Computed values

- diamond cubic Si [Fd-3m], Ge on Si's site next to Se on Si's site, charge +1, spin 1/2, about C3v symmetry, nucleus: Si with 4 Si at 2.35 to 2.36 Å, 3.67 Å from the atom with the most spin, mean of 3 alike: r2SCAN on HSE06 geometries (remark: probably depends on the cell's size; the isotropic part lacks core polarization) isotropic ²⁹Si hyperfine coupling a -9.96 MHz, axial ²⁹Si hyperfine coupling b (A∥ = a + 2b) -0.61 MHz
- 4H-SiC [P63mc], Cl on C's site next to Ga on Si's site, 4H polytype, charge +1, spin 1/2, on the hexagonal site of C and the hexagonal site of Si, about Cs symmetry, nucleus: Si with 4 C at 1.88 to 1.90 Å and 1 Si at 2.63 Å, 2.63 Å from the atom with the most spin, mean of 2 alike: HSE06 hybrid DFT (remark: the isotropic part lacks core polarization) isotropic ²⁹Si hyperfine coupling a -27.8 MHz, axial ²⁹Si hyperfine coupling b (A∥ = a + 2b) -1.07 MHz
- zincblende Si0.5Ge0.5, point defect Cr_i, an ordered alloy, charge +1, spin 5/2, about Td symmetry, nucleus: Si with 4 Ge at 2.40 Å, 6.07 Å from the atom with the most spin, mean of 12 alike: HSE06 hybrid DFT (remark: the isotropic part lacks core polarization) isotropic ²⁹Si hyperfine coupling a -0.96 MHz, axial ²⁹Si hyperfine coupling b (A∥ = a + 2b) -0.12 MHz